Within optB88-vdW//r2SCAN+rVV10, the reaction MoO2Cl2 → MoO2Cl* + Cl* at a full inhibitor layer of 1,3-dimethylimidazol-2-ylidene (bound by IMe → C5H7N2* + ½ H2; 3.4 per nm²), less one molecule per cell, on pristine TiN(100) (supercell area of 1.78 nm²) (remark: not checked against measurements; its electronic state is in doubt) is found to have a transition-state energy relative to the separated reactants of -3.38 eV, a surface reaction barrier starting from the adsorbed state of 0.98 eV, an ETS(inhibited) − ETS(uninhibited), each at its best site of 0.10 eV and a reaction energy from the separated reactants to the adsorbed products of -3.63 eV.

Within optB88-vdW//r2SCAN+rVV10, the reaction [C6H6N]* + HfCp2Cl2 → Cl* + [C6H6N]Hf(C5H5)2Cl (HfCp2Cl2 = dichlorobis(cyclopentadienyl)hafnium) at a full inhibitor layer of aniline (bound by aniline + OH* → C6H6N* + H2O; 4.2 per nm²), less one molecule per cell, on non-crystalline HfO2 with 6.7 surface OH groups per square nanometer (supercell area of 1.19 nm²) (remark: not checked against measurements; from a constrained structure, not a true saddle; one patch of a glass that a learned potential made) is found to have a transition-state energy relative to the separated reactants of 0.92 eV and a surface reaction barrier starting from the adsorbed state of 2.03 eV.

Within ωB97M-V//r2SCAN+rVV10, the reaction O-[C4H12NSi]* + Ta(NMe2)5 → O-Ta(NMe2)4* + [C4H12NSi]NMe2 (Ta(NMe2)5 = pentakis(dimethylamido)tantalum) at a full inhibitor layer of bis(dimethylamino)dimethylsilane (bound by SiMe2(NMe2)2 + H* → SiC4H12N* + C2H7N; 0.7 per nm²) on methylated a-SiO2 (SiOCH model) with 2.8 Si-CH3 and 1.4 OH per nm² (supercell area of 1.45 nm²) (remark: not checked against measurements; a higher saddle may lie on the way; from a constrained structure, not a true saddle; one patch of a glass that a learned potential made; the slab may have a lower form) is found to have a transition-state energy relative to the separated reactants of 2.16 eV and a surface reaction barrier starting from the adsorbed state of 3.01 eV.

Within optB88-vdW//r2SCAN+rVV10, the reaction O-H* + HfCp2Me2 → O-Hf(C5H5)2Me* + CH4 (HfCp2Me2 = bis(cyclopentadienyl)dimethylhafnium) on non-crystalline Al2O3 with 7.2 surface OH groups per square nanometer (supercell area of 1.11 nm²) (remark: r2SCAN+rVV10 missed its lab check on barriers; one patch of a glass that a learned potential made; the slab has a lower form) is found to have a transition-state energy relative to the separated reactants of -0.86 eV.

The reaction TiCl4 → TiCl4* (between the inhibitors) at a full inhibitor layer of butanethiol (bound by BuSH → C4H9S* + ½ H2; 5.7 per nm²), less one molecule per cell, on bare (0001) face of ruthenium (supercell area of 1.57 nm²) was studied in rev-vdW-DF2//r2SCAN+rVV10 (remark: not checked against measurements; the inhibitors move aside, over an unknown barrier; the top may be a constrained point on the way into the layer), where its transition-state energy relative to the separated reactants equals -0.01 eV.

The reaction N-H* + Ru(EtCp)2 → N-Ru(EtCp)* + EtCpH (Ru(EtCp)2 = bis(ethylcyclopentadienyl)ruthenium) at a full inhibitor layer of acetylacetone (enol) (bound by Hacac + NH2* → C5H7O2* + NH3; 3.4 per nm²), less one molecule per cell, on amorphous Si3N4 with surface densities of 4.3 NH2 and 4.3 NH per nm² (supercell area of 1.16 nm²) was studied in optB88-vdW//r2SCAN+rVV10 (remark: not checked against measurements; its edge-sharing tetrahedra may be unusually reactive; one patch of a glass that a learned potential made; the slab has a lower form), where its transition-state energy relative to the separated reactants equals 2.19 eV, its surface reaction barrier starting from the adsorbed state equals 3.28 eV, its ETS(inhibited) − ETS(uninhibited), each at its best site equals 0.89 eV, its reaction energy from the separated reactants to the adsorbed products equals 1.43 eV and its net reaction energy with reactants and products at infinite separation equals 2.21 eV.

The reaction HfCp(OMe)3 → C8H13HfO3* + H* (by C-H scission; HfCp(OMe)3 = (cyclopentadienyl)trimethoxohafnium) at a full inhibitor layer of bis(dimethylamino)dimethylsilane (bound by SiMe2(NMe2)2 → SiC4H12N* + C2H6N*; 1.3 per nm²), less one molecule per cell, on bare W(110) (1.48 nm² cell) was studied in rev-vdW-DF2//r2SCAN+rVV10 (remark: not checked against measurements), where its transition-state energy relative to the separated reactants equals -2.18 eV, its surface reaction barrier starting from the adsorbed state equals 0.09 eV, its ETS(inhibited) − ETS(uninhibited), each at its best site equals 0.49 eV and its reaction energy from the separated reactants to the adsorbed products equals -3.23 eV.

Within r2SCAN+rVV10, the reaction MoO2Cl2 → MoOCl2* + O* at a full inhibitor layer of hexanethiol (bound by HexSH → C6H13* + S* + ½ H2; 2.6 per nm²) on bare (110) face of molybdenum (supercell area of 1.54 nm²) (remark: not checked against measurements; from a constrained structure, not a true saddle; other bonds change too; the inhibitors move aside, over an unknown barrier) is found to have a transition-state energy relative to the separated reactants of -2.60 eV and an ETS(inhibited) − ETS(uninhibited), each at its best site of 2.56 eV.

The reaction [C6H5S]* + Hf(NMe2)4 → NMe2* + [C6H5S]Hf(NMe2)3 (Hf(NMe2)4 = tetrakis(dimethylamido)hafnium) at a full inhibitor layer of benzenethiol (bound by PhSH → C6H5S* + ½ H2; 5.4 per nm²), less one molecule per cell, on bare Cu(111) (1.48 nm² cell) was studied in rev-vdW-DF2//r2SCAN+rVV10 (remark: not checked against measurements; a higher saddle may lie on the way; an inhibitor lifts off the surface, over an unknown barrier; from a constrained structure, not a true saddle), where its transition-state energy relative to the separated reactants equals 1.64 eV and its surface reaction barrier starting from the adsorbed state equals 2.21 eV.

The reaction Al-O + H2O → Al-OH + H-O of one molecule with one Al-O bond in amorphous HfAl2O5 (at one 1.77 Å bond picked as typical, with the attacked Al bonded to 4 O, and the leaving O to 2 Al and 1 Hf at angles of 113° and 142° to the bond) was studied in r2SCAN+rVV10 (remark: barely checked against measurements; a learned potential made the glass; other bonds change too; probably about 0.2 eV too low, to judge by coupled cluster on molecules; the search is unsure in glasses with a metal; the attacked bond doesn't fully break; a higher saddle may lie on the way), where its ΔE‡ (relative to the separated gas molecule and glass) equals 1.18 eV.

Within PBE0-D3(BJ) on r2SCAN+rVV10 geometries, the reaction Si-Si + HF → Si-F + H-Si of one molecule with one Si-Si bond in a-Si:H supercell of composition H12Si108 (hydrogen atomic fraction 10%) (at one 2.43 Å bond picked for a low product, with the attacked Si bonded to 4 Si, and the leaving Si to 4 Si at angles of 62°, 91° and 119° to the bond) (remark: barely checked against measurements; a learned potential made the glass; other bonds change too; some cells of the glass have a lower form; probably about 0.2 eV too low, to judge by coupled cluster on molecules; the highest of 2 saddles) is found to have a ΔE‡ (relative to the separated gas molecule and glass) of 0.39 eV.

The reaction O-H* + HfI4 → O-HfI3* + HI on hydroxylated m-ZrO2(-111) slab carrying 4.5 bridging OH per nm² (supercell area of 1.33 nm²) was studied in rev-vdW-DF2//r2SCAN+rVV10 (remark: r2SCAN+rVV10 missed its lab check on barriers; a lower path may exist; other bonds change too), where its transition-state energy relative to the separated reactants equals -1.62 eV.

The reaction [C2H5O]* + Ru(EtCp)2 → EtCp* + [C2H5O]Ru(EtCp) (Ru(EtCp)2 = bis(ethylcyclopentadienyl)ruthenium) at a full inhibitor layer of ethanol (bound by EtOH → C2H5O* + ½ H2; 5.4 per nm²), less one molecule per cell, on bare (0001) face of cobalt (supercell area of 1.47 nm²) was studied in r2SCAN+rVV10 (remark: not checked against measurements; a lower path may exist; from a constrained structure, not a true saddle; the reference layer relaxed to a lower form), where its transition-state energy relative to the separated reactants equals 3.35 eV and its surface reaction barrier starting from the adsorbed state equals 3.95 eV.

The reaction Si-O + H2O → Si-OH + H-O of one molecule with one Si-O bond in amorphous CaMgSi2O6 (at one 1.7 Å bond picked for a low transition state, with the attacked Si bonded to 5 O, and the leaving O to 2 Si at an angle of 126° to the bond) was studied in PBE0-D3(BJ) on r2SCAN+rVV10 geometries (remark: barely checked against measurements; a learned potential made the glass; other bonds change too; probably about 0.2 eV too low, to judge by coupled cluster on molecules; the search is unsure in glasses with a metal), where its ΔE‡ (relative to the separated gas molecule and glass) equals -0.13 eV.

Within r2SCAN+rVV10, the reaction Si-N + NH3 → Si-NH2 + H-N of one molecule with one Si-N bond in amorphous Si52N56H16 (a model of Si-rich SiN:H at 13 at.% H concentration) (at one 1.78 Å bond picked as typical, with the attacked Si bonded to 3 N and 1 Si, and the leaving N to 3 Si at angles of 116° and 122° to the bond) (remark: barely checked against measurements; the glass is a bond-switching model; probably about 0.2 eV too low, to judge by coupled cluster on molecules; the attacked bond doesn't fully break) is found to have a ΔE‡ (relative to the separated gas molecule and glass) of 1.94 eV and an E_act with respect to the molecule's most favorable state next to the bond of 2.55 eV.

Within r2SCAN on r2SCAN+rVV10 geometries, the reaction Hf-O + NH3 → Hf-NH2 + H-O of one molecule with one Hf-O bond in HfSiO4 (amorphous) (one site chosen for a low-lying TS, d(Hf–O) = 1.93 Å, ∠Hf–O–Hf = 144°, 6 O on the attacked Hf, 2 Hf on the leaving O) (remark: barely checked against measurements; a learned potential made the glass; other bonds change too; probably about 0.2 eV too low, to judge by coupled cluster on molecules; the search is unsure in glasses with a metal; the attacked bond doesn't fully break) is found to have a ΔE‡ (relative to the separated gas molecule and glass) of 0.01 eV.